Computed values

- AsSe (arsenic monoselenide) (C2/c, #15), at 4.5 GPa: rev-vdW-DF2 H − H(Cmc21) -84.25 meV/atom